Computed values

Q: What does r²SCAN give for the (10-11) surface plane of Au<sub>2</sub>Ag<sub>3</sub> in R-3m (9.9 Å thick layer)?
A: The E<sub>vac</sub> − E<sub>F</sub> is 4.5 eV.

Q: What does r²SCAN give for Ru on the Ir site (Ru<sub>Ir</sub>) in Fe<sub>7</sub>Ir in P4/mmm (1/4 substitution)?
A: The density of states N(E) averaged over approximately E<sub>F</sub> ± 0.4 eV is 0.704 states/eV per atom, the electron spin polarization in an energy window around E<sub>F</sub> is -40.35 %, the net spin magnetic moment per cell is 79.31 μB and the largest on-site spin moment is 2.901 μB.

Q: What does HSE06 give for the (10-10) surface plane of Ni<sub>2</sub>AuIn in P6mm (14.6 Å thick layer)?
A: The density of states N(E) averaged over approximately E<sub>F</sub> ± 0.2 eV is 0.351 states/eV per atom.

Q: What does HSE06 give for a neutral O interstitial defect (O<sub>i</sub>) in Y<sub>3</sub>Zn<sub>4</sub>Ga<sub>4</sub> in C2/m (cell size N<sub>atoms</sub> = 33)?
A: The density of states N(E) averaged over approximately E<sub>F</sub> ± 0.4 eV is 0.191 states/eV per atom.

Q: What does rVV10 give for Zr<sub>2</sub>SSe<sub>3</sub> in Pmn2<sub>1</sub>?
A: The atomic volume is 26 Å^3/atom.

Q: What does HSE06 give for a neutral vacant Cu site (Va<sub>Cu</sub>) (next to 4 Cu, 1 Ge and 7 Zn) in Cu<sub>6</sub>Zn<sub>5</sub>Ge in P2/m (cell size N<sub>atoms</sub> = 24)?
A: The density of states N(E) averaged over approximately E<sub>F</sub> ± 0.4 eV is 0.207 states/eV per atom.

Q: What does r²SCAN give for YbHg<sub>3</sub> in P6<sub>3</sub>/mmc (remark: doubtful: two programs disagree under PBEsol)?
A: The density of states N(E) averaged over approximately E<sub>F</sub> ± 0.2 eV is 0.400 states/eV per atom.

Task: estimate the MS1 result for Ru on a lattice site (Ru<sub>Fe</sub>) in hcp elemental iron (1/36 substitution) (remark: doubtful).
Answer: density of states N(E) averaged over approximately E<sub>F</sub> ± 0.4 eV 0.696 states/eV per atom, net spin magnetic moment per cell 0.034 μB and largest on-site spin moment 2.491 μB

Q: What does HISS give for BaCaAuO<sub>2</sub>Cl in P2/m?
A: The B<sub>0</sub> is 50 GPa.

Q: What does AM05 give for Au substituting for Mg in geikielite (MgTiO3) in R-3 (1 in 8)?
A: The net spin magnetic moment per cell is 0.999 μB and the largest on-site spin moment is 0.453 μB.

Task: estimate the r²SCAN result for the (11-20) surface of Y2PtTe in R-3m (6.1 Å film).
Answer: IP 3.3 eV

Q: What does rVV10 give for an isolated sheet of niobium(IV) fluoride in I4/mmm (3-layer) (remark: doubtful: the average over energy may be far from the value at the Fermi level itself, and can even change the other way)?
A: The density of states N(E) averaged over approximately E<sub>F</sub> ± 0.2 eV is 0.601 states/eV per atom.